DFT results

monoclinic Cu<sub>8</sub>Pt<sub>2</sub>Rh (No. 12), neutral rhodium on the copper site (site 4 of 4), periodic cell with 33 atoms / r2SCAN / mean outward relaxation of the nearest neighbours around the defect: 0.021 angstrom / maximum host-atom displacement: 0.051 angstrom
monoclinic AuPd<sub>8</sub>Sr<sub>3</sub> (No. 12), neutral palladium on the strontium site (16-fold site), periodic cell with 36 atoms / r2SCAN / mean outward relaxation of the nearest neighbours around the defect: -0.051 angstrom / maximum host-atom displacement: 0.287 angstrom
In5Ga2As2Sb5 (R3m), neutral Sb vacancy (site 1 of 5), 42-atom cell / r2SCAN / mean outward relaxation of the nearest neighbours around the defect: -0.349 angstrom / maximum host-atom displacement: 0.568 angstrom
tetragonal IrTiV<sub>2</sub> (No. 131), neutral vanadium on the iridium site, periodic cell with 32 atoms / r2SCAN / mean outward relaxation of the nearest neighbours around the defect: -0.008 angstrom / maximum host-atom displacement: 0.031 angstrom
trigonal BaPtSr (No. 156), neutral barium vacancy, periodic cell with 27 atoms / r2SCAN / mean outward relaxation of the nearest neighbours around the defect: 0.057 angstrom / maximum host-atom displacement: 0.075 angstrom
cubic Cu<sub>7</sub>LaO<sub>12</sub> (No. 204), neutral copper vacancy (6-fold site), periodic cell with 40 atoms / r2SCAN / mean outward relaxation of the nearest neighbours around the defect: 0.122 angstrom / maximum host-atom displacement: 0.177 angstrom
Fe3As (Pm-3n), neutral Fe-on-As antisite, 32-atom cell / r2SCAN / mean outward relaxation of the nearest neighbours around the defect: -0.022 angstrom / maximum host-atom displacement: 0.022 angstrom
monoclinic Cd<sub>2</sub>CuGaS<sub>4</sub> (No. 8), neutral cadmium on the gallium site, periodic cell with 32 atoms / r2SCAN / mean outward relaxation of the nearest neighbours around the defect: 0.181 angstrom / maximum host-atom displacement: 0.226 angstrom
rhombohedral Al<sub>4</sub>AsGa<sub>3</sub>P<sub>6</sub> (No. 160), neutral gallium on the aluminum site (site 3 of 4), periodic cell with 56 atoms / r2SCAN / mean outward relaxation of the nearest neighbours around the defect: 0.000 angstrom / maximum host-atom displacement: 0.004 angstrom
SnPtGe (F-43m), neutral Sn vacancy, 24-atom cell / r2SCAN / mean outward relaxation of the nearest neighbours around the defect: 0.016 angstrom / maximum host-atom displacement: 0.166 angstrom
Ba2Ag4SnGe3 (P-4m2), neutral Ba vacancy, 30-atom cell / r2SCAN / mean outward relaxation of the nearest neighbours around the defect: -0.039 angstrom / maximum host-atom displacement: 0.118 angstrom
rhombohedral Ir<sub>3</sub>La<sub>8</sub>SeTe<sub>4</sub> (No. 166), neutral iridium on the tellurium site (site 2 of 2), periodic cell with 32 atoms / r2SCAN / mean outward relaxation of the nearest neighbours around the defect: -0.286 angstrom / maximum host-atom displacement: 0.335 angstrom